DFT results

| compound | space group | functional | result |
|---|---|---|---|
| orthorhombic KNaFe₂O₄ | C222₁, no. 20 | DFT (PBE) | volume per atom 15.3 Å³/atom |
| tetragonal LuSF | P4/nmm, no. 129 | G0W0 with spin-orbit coupling | theoretical energy gap 2.88 eV |
| ReIrGa4 | F222 | DFT (r2SCAN) | magnetization M 0.00 μB per atom |
| orthorhombic Li₂WO₄ | Fddd, no. 70 | DFT (PBE) | crystallographic density D_x 3.86 g/cm^3; atomization energy per atom 5.71 eV per atom |
| tetragonal Li₃Cu₈Se₈ | P4/mmm, no. 123 | r²SCAN+rVV10 | enthalpy of formation -0.37 eV per atom |
| trigonal Li₅BeZnGe₂ | P3m1, no. 156 | DFT (r2SCAN) | crystallographic density D_x 3.51 g/cm^3; signed distance to the hull of all other phases (positive above) 43 meV/atom; atomization energy per atom 2.62 eV per atom; total DOS at the Fermi energy 0.13 per eV per atom |
| rhombohedral Li₂DyErSe₄ | R3̄m, no. 166 | r²SCAN+rVV10 | crystallographic density D_x 6.08 g/cm^3; signed distance to the hull of all other phases (positive above) 0 meV/atom |
| hexagonal MgBe₃O₄ | P6₃mc, no. 186 | DFT (r2SCAN) | crystallographic density D_x 3.00 g/cm^3; atomization energy per atom 5.93 eV per atom |